r²SCAN+rVV10 gives β-Si3N4(10-10) with 4.5 NH2 and 4.5 NH per nm², after adsorbing 4.5 HF per nm² (1.32 nm² cell) (remark: from a provisional projection) a mean H-N ICOHP for added hydrogen bonded to 1 N of -9.20 eV and a mean H-N bond order (ICOBI) for added H bonded to 1 N of 0.86.